{"formula": "an isolated pair of neutral P and Zn atoms", "case": "lowest electronic state found, relative to the separate atoms", "xc": "scalar-relativistic CCSD(T)", "remark": "not checked against measurements", "V(r = 1.1 Å) [eV]": 41.58, "V(r = 1.2 Å) [eV]": 27.55, "V(r = 1.3 Å) [eV]": 18.22, "V(r = 1.4 Å) [eV]": 11.89, "V(r = 1.5 Å) [eV]": 7.589, "V(r = 1.6 Å) [eV]": 4.704}
{"formula": "single gas-phase pair of neutral Al and Mn atoms", "case": "lowest-energy state found, with respect to the isolated atoms", "xc": "scalar-relativistic ωB97M-V", "remark": "not checked against measurements", "V(r = 0.45 Å) [eV]": 909.1, "V(r = 0.5 Å) [eV]": 670.8, "V(r = 0.6 Å) [eV]": 393.0, "V(r = 0.7 Å) [eV]": 248.0, "V(r = 0.8 Å) [eV]": 159.1, "V(r = 0.9 Å) [eV]": 99.49}
{"formula": "single gas-phase pair of neutral He and Ge atoms", "case": "lowest-energy state found, with respect to the isolated atoms", "xc": "scalar-relativistic Hartree-Fock", "remark": "not checked against measurements", "V(r = 0.07 Å) [eV]": 7812.4, "V(r = 0.1 Å) [eV]": 4582.9, "V(r = 0.125 Å) [eV]": 3201.7, "V(r = 0.15 Å) [eV]": 2336.2, "V(r = 0.2 Å) [eV]": 1339.8, "V(r = 0.25 Å) [eV]": 823.3}
{"formula": "an isolated pair of neutral Na and La atoms", "case": "lowest electronic state found, relative to the separate atoms", "xc": "scalar-relativistic MP2", "remark": "not checked against measurements", "V(r = 0.2 Å) [eV]": 10784.9, "V(r = 0.25 Å) [eV]": 6647.1, "V(r = 0.3 Å) [eV]": 4415.9, "V(r = 0.35 Å) [eV]": 3049.8, "V(r = 0.4 Å) [eV]": 2145.0, "V(r = 0.45 Å) [eV]": 1548.3}
{"formula": "an isolated pair of neutral Fe and Cs atoms", "case": "lowest electronic state found, relative to the separate atoms", "xc": "scalar-relativistic r²SCAN", "remark": "not checked against measurements", "V(r = 0.3 Å) [eV]": 8777.7, "V(r = 0.35 Å) [eV]": 5920.7, "V(r = 0.4 Å) [eV]": 4152.4, "V(r = 0.45 Å) [eV]": 2966.5, "V(r = 0.5 Å) [eV]": 2117.6, "V(r = 0.6 Å) [eV]": 1141.5}
{"formula": "single gas-phase pair of neutral Cd and Ir atoms", "case": "lowest-energy state found, with respect to the isolated atoms", "xc": "scalar-relativistic PBE0", "remark": "not checked against measurements; lacks spin-orbit coupling, which matters here", "V(r = 1.1 Å) [eV]": 180.8, "V(r = 1.2 Å) [eV]": 117.2, "V(r = 1.3 Å) [eV]": 76.17, "V(r = 1.4 Å) [eV]": 49.58, "V(r = 1.5 Å) [eV]": 32.30, "V(r = 1.6 Å) [eV]": 20.95}
{"formula": "single gas-phase pair of neutral Al and Y atoms", "case": "lowest-energy state found, with respect to the isolated atoms", "xc": "scalar-relativistic MP2", "remark": "not checked against measurements", "V(r = 1.2 Å) [eV]": 49.73, "V(r = 1.3 Å) [eV]": 33.26, "V(r = 1.4 Å) [eV]": 22.33, "V(r = 1.5 Å) [eV]": 15.10, "V(r = 1.6 Å) [eV]": 10.29, "V(r = 1.8 Å) [eV]": 4.777}
{"formula": "an isolated pair of neutral Ba and Ir atoms", "case": "lowest electronic state found, relative to the separate atoms", "xc": "scalar-relativistic LDA", "remark": "not checked against measurements; lacks spin-orbit coupling, which matters here", "V(r = 2 Å) [eV]": -4.272, "V(r = 2.2 Å) [eV]": -5.290}
{"formula": "an isolated pair of neutral O and Hg atoms", "case": "lowest electronic state found, relative to the separate atoms", "xc": "scalar-relativistic Hartree-Fock", "remark": "not checked against measurements", "V(r = 0.5 Å) [eV]": 991.1, "V(r = 0.6 Å) [eV]": 545.9, "V(r = 0.7 Å) [eV]": 313.1, "V(r = 0.8 Å) [eV]": 187.1, "V(r = 0.9 Å) [eV]": 114.9, "V(r = 1 Å) [eV]": 71.36}
{"formula": "single gas-phase pair of neutral Sc and Ag atoms", "case": "lowest-energy state found, with respect to the isolated atoms", "xc": "scalar-relativistic r²SCAN", "remark": "not checked against measurements", "V(r = 0.6 Å) [eV]": 976.8, "V(r = 0.7 Å) [eV]": 554.4, "V(r = 0.8 Å) [eV]": 323.6, "V(r = 0.9 Å) [eV]": 197.1, "V(r = 1 Å) [eV]": 124.3, "V(r = 1.1 Å) [eV]": 79.92}
{"formula": "single gas-phase pair of neutral O and Cr atoms", "case": "lowest-energy state found, with respect to the isolated atoms", "xc": "scalar-relativistic LDA", "remark": "not checked against measurements", "V(r = 0.4 Å) [eV]": 810.0, "V(r = 0.45 Å) [eV]": 585.4, "V(r = 0.5 Å) [eV]": 420.8, "V(r = 0.6 Å) [eV]": 215.9, "V(r = 0.7 Å) [eV]": 112.8, "V(r = 0.8 Å) [eV]": 60.31}
{"formula": "single gas-phase pair of neutral Mg and Au atoms", "case": "lowest-energy state found, with respect to the isolated atoms", "xc": "scalar-relativistic Hartree-Fock", "remark": "not checked against measurements", "V(r = 1.2 Å) [eV]": 50.33, "V(r = 1.3 Å) [eV]": 32.67, "V(r = 1.4 Å) [eV]": 21.28, "V(r = 1.5 Å) [eV]": 13.84, "V(r = 1.6 Å) [eV]": 8.901, "V(r = 1.8 Å) [eV]": 3.339}
{"formula": "single gas-phase pair of neutral Ar and Re atoms", "case": "lowest-energy state found, with respect to the isolated atoms", "xc": "scalar-relativistic LDA", "remark": "not checked against measurements", "V(r = 0.3 Å) [eV]": 7795.3, "V(r = 0.35 Å) [eV]": 5211.4, "V(r = 0.4 Å) [eV]": 3595.4, "V(r = 0.45 Å) [eV]": 2526.7, "V(r = 0.5 Å) [eV]": 1814.0, "V(r = 0.6 Å) [eV]": 1002.1}
{"formula": "single gas-phase pair of neutral Os and Pb atoms", "case": "lowest-energy state found, with respect to the isolated atoms", "xc": "scalar-relativistic PBE0", "remark": "not checked against measurements", "V(r = 1 Å) [eV]": 362.5, "V(r = 1.1 Å) [eV]": 232.0}
{"formula": "single gas-phase pair of neutral O and Ag atoms", "case": "lowest-energy state found, with respect to the isolated atoms", "xc": "scalar-relativistic Hartree-Fock", "remark": "not checked against measurements", "V(r = 1.1 Å) [eV]": 33.54, "V(r = 1.2 Å) [eV]": 20.90, "V(r = 1.3 Å) [eV]": 13.09, "V(r = 1.4 Å) [eV]": 8.292, "V(r = 1.5 Å) [eV]": 5.069, "V(r = 1.6 Å) [eV]": 2.806}
{"formula": "single gas-phase pair of neutral Ir and Pb atoms", "case": "lowest-energy state found, with respect to the isolated atoms", "xc": "scalar-relativistic Hartree-Fock", "remark": "not checked against measurements", "V(r = 1 Å) [eV]": 379.9, "V(r = 1.1 Å) [eV]": 244.9}